DFT results

[r²SCAN+rVV10] Ga5GeSb3Te in P1: bulk modulus = 55 GPa
[r²SCAN+D4] S₈O in Pca2₁: magnetic moment = 0.00 μB/atom
[r2SCAN meta-GGA] CeRhCd in P-62m: formation energy = -0.58 eV/atom
[the study of adsorption in HSE06 (starting from r²SCAN's structures)] NiWO₄ in P2/c, (010) slab: adsorption energy of OH by HSE06 = 2.11 eV
[r2SCAN meta-GGA] Ba3TiIrO7 in Cmcm (remark: the magnetic order is undecided): magnetic moment = 0.08 μB/atom
[HSE06 hybrid DFT] PdIn₇Se₂₀ in P1: theoretical least direct gap = 1.16 eV
[r2SCAN meta-GGA] Ag₂In₂Te₃Se in C2: electronic permittivity by r2SCAN = 9.49
[r2SCAN meta-GGA] Nd2Zr2O7 in Fd-3m: energy of a vacancy of O in a face = 3.77 eV
[r2SCAN meta-GGA] Th2Ag2Zn15 in R-3m: density = 8.91 g/cm³, energy above competing phases = -4 meV/atom, cohesive energy = 2.34 eV/atom, states at Fermi level = 0.27 per eV per atom
[r2SCAN meta-GGA] TaNbSe₃ in P2₁/m: volume = 20.6 Å³/atom
[DD-r²SCANH with spin-orbit coupling] Ca₇Ti₈SnO₂₄ in I-4m2: theoretical band gap = 3.03 eV
[r2SCAN meta-GGA] Zr₄PtGa in I422: formation energy = -0.65 eV/atom
[r2SCAN meta-GGA] HfSb in Cmcm: volume = 22.9 Å³/atom
[r2SCAN meta-GGA] K₃Mn₂O₈ in R-3m (remark: the magnetic order is undecided): magnetic moment = 0.08 μB/atom
[r2SCAN meta-GGA] LiNb₃O₈ in P2₁/c: formation energy = -2.86 eV/atom
[r²SCAN+rVV10] Hf₅N₂ in C2/c: bulk modulus = 178 GPa